DFT (r2SCAN) predicts that the recoil ejection of N from the surface of bare GaN(10-10) surface (kick 50° from the outward normal at a random open azimuth to the N atom, which has 3 N-Ga bonds to the surface and is outermost, 0.99 nm² cell at 0 K) has a mean length of its N-Ga bonds to the surface (before the kick) of 1.86 Å, a QTAIM charge of the kicked N atom prior to the kick of -1.52 e and an average QTAIM charge of the Ga atoms directly bonded to it before the impulse of 1.58 e.
binary-encounter-Bethe (BEB) theory on Hartree-Fock orbitals with an ωB97M-V threshold predicts that gaseous CF3NO (name: trifluoronitrosomethane) (remark: not checked against measurements) has a Maxwell-averaged electron ionisation rate coefficient ⟨σv⟩ at T$_e$ = 2 eV of 4e-17 m³/s, a Maxwell-averaged electron ionisation rate coefficient ⟨σv⟩ at T$_e$ = 3 eV of 3.8e-16 m³/s, a Maxwell-averaged electron ionisation rate coefficient ⟨σv⟩ at T$_e$ = 5 eV of 3.3e-15 m³/s and a Maxwell-averaged electron ionisation rate coefficient ⟨σv⟩ at T$_e$ = 10 eV of 2.5e-14 m³/s.
LAK on r²SCAN geometries gives an In atom (bonded to 6 O; 2.70 Å from the defect) at an O vacancy holding two H (charge +2; as one H on metal and a hydroxyl; the missing O was bonded to 2 Ga and 1 Zn; nearest metals Ga at 1.7 Å, Zn at 1.9 Å, Ga at 2.5 Å, Ga at 3.1 Å and In at 3.5 Å) in In-Ga-Zn oxide (amorphous, 1:3:2 metal atomic ratio) (remark: such values missed their lab check, which had only other elements; a learned potential made the glass) an indium-115 quadrupolar coupling C_Q of 269 MHz.
DFT (PBEsol) predicts that Nb1 Re1 Si1 [Ima2, no. 46] (geometry optimized at the r²SCAN level, axis convention c < a < b) has a Sharvin conductance per unit area through the (001) plane of 0.187 ×10¹⁵ S/m², a Sharvin conductance per unit area through the (100) plane of 0.250 ×10¹⁵ S/m², a Sharvin conductance per unit area through the (010) plane of 0.214 ×10¹⁵ S/m², a Sharvin conductance per unit area through the (110) plane of 0.243 ×10¹⁵ S/m², a Sharvin conductance per unit area through the (101) plane of 0.231 ×10¹⁵ S/m² and a Sharvin conductance per unit area through the (011) plane of 0.199 ×10¹⁵ S/m².